Calculated properties

| Formula | Case | Method | Remark | Result |
|---|---|---|---|---|
| 4H-SiC | Nb atom occupying a Si lattice site (NbSi), 4H polytype, quasi-cubic (k) Si site, charge -1, 2 unpaired electrons | HSE06 (partly with r2SCAN force constants) + T-matrix | not checked against measurements; the defect's scattering is probably a little low; a charged defect's resonance can depend on the cell's size; leaves out scattering by the defect's spin or reorientation; rough, as its electronic state depends on the k-points | f_res,min from the phonon scattering phase shifts, sharp or broad resonance 3.8 THz |
| amorphous In₂O₃ | In atom (bonded to 5 O; 3.70 Å from the defect) at interstitial H (charge +1; as a hydroxyl; nearest metals In at 2.4 Å, In at 2.7 Å, In at 2.8 Å, In at 2.9 Å and In at 3.7 Å) | HSE06 on r2SCAN geometries | such values missed their lab check, which had only other elements; a learned potential made the glass | ¹¹⁵In quadrupolar coupling constant C_Q -132 MHz |
| (Mg, Sn)-codoped GaN in the rocksalt structure (16.7% and 16.7% of cation sites, respectively) | stress-free, one quasi-random Ga32Mg8Sn8N48 cell | HSE06 on r2SCAN+rVV10 geometries | not checked against measurements | VBM relative to wurtzite, aligned at the anions -0.24 eV; conduction band minimum relative to that of the wurtzite phase, anion-aligned -0.05 eV |
| m-HfO₂ | C–S complex (CO–SO), in its lowest form at each charge | r2SCAN meta-GGA | not checked against measurements | V_rel (q = 0) 6.5 Å^3; rate of change of formation energy with (001) in-plane biaxial tensile strain at charge 0 -221 meV/%; dE_f/dε (uniaxial stress ∥ [100], tensile ε > 0, q = 0) -21 meV/% |